r²SCAN+rVV10 gives the reaction O-H* + WF6 → O-WF5* + HF (first ligand exchange) on hydroxylated monoclinic HfO2(-111) surface bearing 2.3 terminal OH, 2.3 bridging OH and 2.3 H2O per nm² (computational cell spanning 1.31 nm^2) (remark: other bonds change too) a ZPE contribution to ΔE_rxn (separated products relative to separated reactants) of -0.05 eV.